Calculated properties

When NaCrCl₃ (space group C222₁, orthorhombic) is calculated with r²SCAN+U+rVV10, the density ρ is 2.57 g/cm3 and the energy relative to competing phases is 54 meV per atom.
We ran r²SCAN+rVV10 on BaZnS2 (space group Pnma) and found that its V/N is 24.4 Å3/atom.